First-principles data

According to HISS, oxygen vacancy near the a-HfO2/a-SiO2 interface (2.0 Å into the amorphous HfO2 from interface 1, total charge +1, reaction: H in the O vacancy → the vacancy + H on a nearby anion) (remark: one path at one site in one model; the products have a lower arrangement; not checked against measurements) has a reverse barrier of 0.55 eV and a reaction energy of 2.54 eV.